1. YFe$_2$GeC (space group Cmcm), ISPIN = 1: r2SCAN meta-GGA volume per atom 13.5 Å³ per atom